## Ba₃SrGe₂O₈ in Amm2, No. 38, [100]–[010] shear strain: +3%
DFT (PBEsol) results
remark: doubtful
hole mass (harmonic mean over directions): 1.742 m_e

## NaScAg2Cl6 in R3, at 6 GPa
hybrid DFT (HSE06) results
volume: 21 Å³/atom